Computed values

Q: What does hybrid DFT (HSE06) give for intermetallic Ir8Pt (101) (space group I4/mmm) (d_slab = 3.5 Å)?
A: The calculated E_gap is 0.0 eV.

Q: What does MS2 give for CsKAl2Te4 (space group C2)?
A: The calculated E_gap is 2.3 eV.

Task: estimate the DFT (r2SCAN) result for TiNb3C2As2 (11-20) (space group P3m1) (d_slab = 8.2 Å).
Answer: calculated E_gap 0.0 eV

Task: estimate the hybrid DFT (HSE06) result for a slab model of the (10-11) surface of tungsten telluride (W3Te4) (thickness of about 14 Å, with substitution of the outermost Te by S).
Answer: calculated E_gap 0.0 eV

Q: What does rev-vdW-DF2 give for trilithium arsenide (0001) (space group P63/mmc) (d_slab = 3.9 Å)?
A: The calculated E_gap is 0.8 eV.

Q: What does hybrid DFT (HSE06) give for intermetallic Pt2AgGa2 (101) (space group P4/mbm) (d_slab = 10.5 Å)?
A: The calculated E_gap is 0.0 eV.

Q: What does TM give for Cd4ZnS4Te (space group R3m)?
A: The calculated E_gap is 0.0 eV.

Task: estimate the HSE06+D3(BJ) result for a sheet of W2Mo3S6Se4 (space group Cm) (1 layer).
Answer: calculated E_gap 2.1 eV

Q: What does rev-vdW-DF2 give for RbTlLiMnH6 (space group P3m1)?
A: The calculated E_gap is 0.0 eV.

Task: estimate the PBE0 result for Na2WO4 (space group R-3).
Answer: calculated E_gap 7.0 eV

Task: estimate the HISS result for the (010) surface of Hf2N2Se (space group Immm) (12.3 Å film).
Answer: calculated E_gap 3.6 eV

Task: estimate the hybrid DFT (HSE06) result for Co4Fe4Pd3PtNi4 (space group C2/m).
Answer: calculated E_gap 0.0 eV

Q: What does hybrid DFT (HSE06) give for magnesium nickel oxide (Mg2NiO4) (space group Cmmm)?
A: The calculated E_gap is 2.8 eV.

Q: What does hybrid DFT (HSE06) give for SnTe (space group P63/mmc)?
A: The calculated E_gap is 0.0 eV.
Experiment gives SnTe (phase not stated) a band gap of 0.3 eV (4 K, approximate).

Q: What does DFT-PBEsol give for intermetallic Fe4Co4PtNi (010) (space group Amm2) (d_slab = 5.4 Å)?
A: The calculated E_gap is 0.0 eV.

Task: estimate the HISS result for a (010) film of BiSb3Te6 (about 8 Å thick (on the ordered crystal's own axes), with S for the outermost Te).
Answer: calculated E_gap 1.1 eV

Task: estimate the DFT (r2SCAN) result for the (100) surface of La8AgSn2 (space group C2/m) (9.4 Å film).
Answer: calculated E_gap 0.0 eV

Q: What does r²SCAN+SOC give for Rh2In2Sn (space group P4/mbm)?
A: The calculated E_gap is 0.0 eV.

Task: estimate the hybrid DFT (HSE06) result for the (110) surface of InSn (space group I41/amd) (3.4 Å film).
Answer: calculated E_gap 0.0 eV
Experiment gives bulk InSn (phase not stated) a band gap of 0 eV (a metal, no gap).

Q: What does hybrid DFT (HSE06) give for intermetallic TaNb7 (100) (space group I4/mmm) (d_slab = 4.6 Å)?
A: The calculated E_gap is 0.0 eV.

Task: estimate the DFT (LDA) result for an isolated sheet of hafnium zirconium platinum selenide (HfZrPtSe6) (space group Cm) (1-layer slab).
Answer: calculated E_gap 0.5 eV

Q: What does DFT (r2SCAN) give for cubic barium titanium oxide?
A: The calculated E_gap is 2.2 eV.
Experiment gives it a band gap of 3.41 eV (thermal gap from high-temperature equilibrium conductivity (above 600 C), conductivity minimum vs PO2).

Task: estimate the DFT (r2SCAN) result for ZrVCuAgGa4 (space group Pmm2).
Answer: calculated E_gap 0.0 eV

Task: estimate the OFR2 result for intermetallic Yb2Pd5Pt (space group I4/mmm) (remark: 4f levels left out).
Answer: calculated E_gap 0.0 eV